Simulation summary

Compound, System, Functional, Remark, Decimal logarithm of the rate constant k in reciprocal seconds at 200 °C, Decimal logarithm of the rate constant k in reciprocal seconds at 300 °C, Decimal logarithm of the rate constant k in reciprocal seconds at 400 °C
in-diffusion of N at Si/Ti-terminated C54-TiSi2(131), "axes a < b < c, the most weakly bound atom of an adsorbed layer of 9.5 N atoms/nm² (7 per cell), with the others left on the surface, from its most stable site up to 2.15 Å deep to that 2.15 to 4.3 Å deep", r2SCAN+rVV10 + harmonic transition-state theory on rescaled rev-vdW-DF2 geometries and vibrations, "not checked against measurements; the layer reconstructs the surface, and other reconstructions may be lower", -10.1, -6.1, -3.2